First-principles data

HISS gives a N–vacancy defect pair (NO–VO) in monoclinic hafnium(IV) oxide (on the O site with 4 Hf neighbours at a mean 2.20 Å and the O site with 4 Hf neighbours at a mean 2.20 Å, net spin 0 μB at charge -1 and 1 μB at charge -2, in a metastable form at charge -2) (remark: the pair isn't bound at some charges; this method missed its lab check) an E(−1/−2) - E_VBM of 6.39 eV and an E_CBM - E(−1/−2) of 0.19 eV.
r²SCAN gives a Ta–Y defect pair (TaHf–YHf) in hafnium zirconate [No. 7] (an ordered alloy, in its lowest form at each charge) (remark: its two charges lie on unlike sites or axes; not checked against measurements) an E(0/−1) - E_VBM of 4.11 eV, a pressure coefficient of ε(0/-1) − EV of 11 meV/GPa and a pressure derivative of the (0/-1) level depth below the conduction-band minimum of 2 meV/GPa.
DD-r2SCAN gives a N–N defect pair (NO–NO) in θ-aluminum(III) oxide (in its lowest form at each charge) (remark: its two charges lie on unlike sites or axes; not checked against measurements) an E(+2/0) - E_VBM of 2.59 eV, a pressure coefficient of ε(+2/0) − EV of -9 meV/GPa and a pressure derivative of the (+2/0) level depth below the conduction-band minimum of 54 meV/GPa.
HSE gives Mn on the Al site (MnAl) in rhombohedral lanthanum aluminium oxide (in its lowest form at each charge) (remark: not checked against measurements) an E(0/−1) - E_VBM of 3.58 eV.
HSE predicts that a Ga–N defect pair (Ga_Al–N_i) in w-aluminium nitride (in its lowest form at each charge) (remark: not checked against measurements) has an E(+2/+1) - E_VBM of 0.66 eV, a pressure coefficient of ε(+2/+1) − EV of -6 meV/GPa and a pressure derivative of the (+2/+1) level depth below the conduction-band minimum of 50 meV/GPa.
HSE gives a Be–vacancy defect pair (BeB–VB) in boron nitride [No. 216] (in its lowest form at each charge) (remark: the pair may not be bound; not checked against measurements) an E(−1/−2) - E_VBM of 2.76 eV, a pressure coefficient of ε(-1/-2) − EV of 4 meV/GPa and a pressure derivative of the (-1/-2) level depth below the conduction-band minimum of -1 meV/GPa.
r²SCAN gives Sb on the La site (SbLa) in hexagonal lanthanum sesquioxide [No. 164] (net spin 0 μB at charge +2 and 1 μB at charge +1, in a metastable form at charge +1) (remark: one charge is never the lowest (negative U); this method missed its lab check) an E(+2/+1) - E_VBM of 2.55 eV and an E_CBM - E(+2/+1) of 1.68 eV.
HSE predicts that a vacancy–H defect pair (V_Si–H_i) in β-trisilicon tetranitride [No. 176] (net spin 0 μB at charge -1 and 1 μB at charge -2, in a metastable form at charge -2) (remark: one charge is never the lowest (negative U)) has an E(−1/−2) - E_VBM of 2.64 eV and an E_CBM - E(−1/−2) of 3.13 eV.
r²SCAN predicts that the complex formed by vanadium on the Si site and a C vacancy in 4H-carborundum (on the hexagonal site of C and the quasi-cubic site of Si, net spin 1 μB at charge +2 and 2 μB at charge +1, in a metastable form at charge +1) (remark: this method missed its lab check) has an E(+2/+1) - E_VBM of 0.16 eV and an E_CBM - E(+2/+1) of 2.45 eV.
DD-RSH-CAM predicts that P in an interstitial position (P_i) in zircon (ZrSiO4) (remark: a lower state may be missing; the guest may have taken a host atom's site; an unsure finite-size correction; this method missed its lab check) has an E(+5/+3) - E_VBM of 3.95 eV and an E_CBM - E(+5/+3) of 4.05 eV.